Calculated properties

We ran DFT-r2SCAN on a (331) slab of TiTaRe2 [Fm-3m] and found that its surface energy is 3.50 J/m^2.
When Mg4ThS6 [Cmcm] is calculated with DFT-HSE06, the computed min. direct gap is 2.77 eV.
When a (130) slab of Ga [Pnnm] is calculated with DFT-r2SCAN, the work function Φ is 4.25 eV. In the lab, Ga (Cmce) shows a work function of 4.16 eV (mean of literature values, surface cleanliness less certain).
When pyrochlore Lu2V2O7 [Fd-3m] (temperature: 300) is calculated with Boltzmann equation in r²SCAN+U, the average frequency-normalised phonon broadening at 300 K at the r2SCAN+U level is 13.9 %.
When a (01-18) slab of Sc2HfTiN4 [R-3m] is calculated with DFT-PBEsol, the surface energy is 1.49 J/m^2.
We ran r²SCAN+U on Pb3Cu8ZnO8 [P2] and found that its computed electronic band gap is 1.60 eV.
We ran r²SCAN+rVV10 on Tl5SrTiVS8 [P2] and found that its ρ is 5.76 g/cc, its energy above the convex hull of competing phases is 32 meV atom⁻¹ and its cohesive energy per atom is 4.03 eV per atom.
When Tl2SrPbSi2Te6 [P-31c] is calculated with r²SCAN+rVV10, the V/N is 35.8 Å³ per atom.
When Y2BiTe2 [P4/nmm] is calculated with r²SCAN+rVV10, the rigidity modulus is 33 GPa and the modulus of elasticity in tension is 82 GPa.
We ran r²SCAN+DMFT at 600 K with a fixed double counting on Co21Ge2B6 [Fm-3m] and found that its relative change in resistivity for a tenfold reduction in the assumed scattering rate is 43 % and its electronic thermal conductivity κ_e in the paramagnetic state at 600 K from DMFT is 17.7 W/(m K).
When Sr2BC3O5N3 [R3] is calculated with DFT-HSE06, the ΔH_f is -1.67 eV per atom.
We ran r²SCAN+U on graftonite Fe3(PO4)2 [P21/c] and found that its net spin moment is 0.00 μB/atom.
When BaCuAg [P-6m2] (spin-orbit: if heavy) is calculated with phonons alone in r²SCAN, at 300 K, the resistivity due to electron-phonon scattering at 300 K is 14.84 μΩ-cm and the electron mean free path λ at 300 K (r2SCAN, with any SOC correction) is 15.1 nm.
When a (001) slab of Tc5Si3 [Pbam] is calculated with DFT-r2SCAN, the surface energy is 1.91 J/m^2.
When Zr2TiAu4 [I4mm] is calculated with DFT-r2SCAN, the ρ is 12.97 g/cc, the cohesive energy per atom is 4.82 eV per atom and the Fermi-level density of states is 0.501 per eV per atom.
When a (113) slab of Sc3CuAl7Ge [Pmmm] is calculated with DFT-r2SCAN, the surface energy is 1.35 J/m^2.
We ran r²SCAN+rVV10 on Sb4Se5S [R-3m] and found that its net spin moment is 0.00 μB/atom.
When a (0001) slab of Zr2CI2 [R-3m] is calculated with r²SCAN+D4, the surface energy is 0.11 J/m^2.
When Ba4Al4SnSi3 [P-6m2] is calculated with r²SCAN+rVV10, the bulk modulus B is 51 GPa.
When ScNb3Tc2Ru2H [P4/mmm] is calculated with DFT-r2SCAN, the computed electronic band gap is 0.00 eV.
We ran r²SCAN+rVV10 on SrAs [P-62m] and found that its ρ is 4.42 g/cc, its energy above the convex hull of competing phases is -23 meV atom⁻¹ and its cohesive energy per atom is 3.80 eV per atom.
We ran r²SCAN+D4 on CdI2-type SiS2 and found that its rigidity modulus is 32 GPa and its modulus of elasticity in tension is 77 GPa.
We ran r²SCAN+U with the gap of VASP's G0W0 from r²SCAN, with independent particles on Ni2PdPtO6 [R3] (gap: G0W0, wavelength: 248, period: 100, width: 30, height: 150) and found that its refractive index n of the film at 248 nm is 2.60 and its Im(ñ) of the film at 248 nm is 1.85.
When Mg3B4O [P-3m1] (spin-orbit: if heavy) is calculated with isotropic Eliashberg theory in r²SCAN, the isotropic Migdal–Eliashberg critical temperature is 13.7 K.